Computed values

compound & symmetry & system & theory & average U value from linear response theory [eV] & mean extended Hubbard parameter V for metal–ligand pairs (linear response) [eV] & d-projected weight at the valence-band maximum (VBM) within PBEsol+U+V [%] \\
\hline
orthorhombic molybdenum(III) oxide & No. 60 & element: Mo & PBEsol+U+V & 4.53 & 0.90 & 65 \\
orthorhombic MnCuY$_2$O$_5$ & No. 31 & element: Mn & PBEsol+U+V & 7.00 & 1.16 & 76 \\
monoclinic ZnCuO$_2$ & No. 12 & element: Cu & PBEsol+U+V & 9.15 & 1.00 & 8 \\
LaCu3AlTc3O12 & R-3 & element: Tc & PBEsol+U+V & 4.80 & 1.06 & 36 \\
monoclinic NiCuNa$_2$F$_6$ & No. 14 & element: Ni & PBEsol+U+V & 7.64 & 1.07 & 27 \\
triclinic Fe$_9$(OH)$_{27}$·5H$_2$O & No. 1 & element: Fe & PBEsol+U+V & 5.97 & 0.90 & 17 \\
hexagonal Rh$_2$FeCuO$_5$ & No. 187 & element: Fe & PBEsol+U+V & 6.53 & 1.35 & 77 \\